Computed values

Calculations on Hg5Cu in No. 123 with LAK (remark: doubtful: it includes the strain energy of another functional's geometry) yield a formation enthalpy of 0.39 eV per atom.

With DFT-PBEsol, we obtain for Cd5S3Se2 in No. 71 a formation enthalpy of -0.52 eV per atom.

Calculations on SrZrCu2 in No. 123 with DFT (r2SCAN) yield a formation enthalpy of 0.01 eV per atom.

Calculations on NiSi2P3 in No. 44 with MACE-MPA-0 (machine-learned potential) yield a formation enthalpy of -0.29 eV per atom.

With SevenNet-0 (machine-learned potential), we obtain for IrAl3 in Pm-3n a formation enthalpy of -0.62 eV per atom.

Calculations on NbRhPb in No. 216 with hybrid DFT (HSE06) (remark: doubtful: it includes the strain energy of another functional's geometry) yield a formation enthalpy of -0.36 eV per atom.

With DFT (LDA), we obtain for Hf2SnS6 in No. 12 (remark: doubtful: it includes the strain energy of another functional's geometry) a formation enthalpy of -1.26 eV per atom.

Calculations on Ta4ZnPd5 in No. 65 with DFT (r2SCAN) yield a formation enthalpy of -0.24 eV per atom.

With DFT (r2SCAN), we obtain for Zr3NiAgCuAl3 in No. 174 a formation enthalpy of -0.50 eV per atom.

Calculations on In2GaAl2Sb5 in No. 44 with DFT (r2SCAN) yield a formation enthalpy of -0.24 eV per atom.

With DFT (r2SCAN), we obtain for V6PtNi in No. 200 a formation enthalpy of -0.32 eV per atom.

Calculations on BaAg2GeS2Te2 in C2 with r2SCAN+SOC yield a formation enthalpy of -0.75 eV per atom.